Calculated properties

According to harmonic transition-state theory on optB88-vdW//rev-vdW-DF2, the surface reaction SiCl2F2_ads → SiCl2F_ads + F_ads on CoSi2(110), Co/Si termination (remark: the same calculation in rev-vdW-DF2 missed its lab check on barriers; DFT didn't follow the whole path) has a log10 of the forward rate coefficient in s⁻¹ at 200 °C of 2.3, a log10 of the forward rate coefficient in s⁻¹ at 300 °C of 4.0, a log10 of the forward rate coefficient in s⁻¹ at 400 °C of 5.1, a log₁₀(k_−1/s⁻¹), reverse step, per site with θ = 1 for each reacting adsorbate, T = 300 °C of -0.3 and a log10 γ at 300 °C, γ = reaction probability per gas-surface collision of -8.6.